First-principles data

compound, space group, case, theory, remark, result, experiment
orthorhombic ZrNbFe₂P₂, "Pmn2₁, orthorhombic", applied [001]–[010] shear of +4.5%, AM05, "doubtful: the average over energy may be far from the value at the Fermi level itself, and can even change the other way", density of states within about 0.4 eV of the Fermi level 0.666 states/eV per atom, -
ZnPtF6, P-31c, -, r2SCAN, -, lattice constant a 4.908 Å; lattice constant c 9.300 Å; density 6.410 g/cm³; mean distance to the nearest neighbour 1.956 Å, "ZnPtF6 (LiSbF6 type, R-3): density 6.31 g/cm³ (powder)"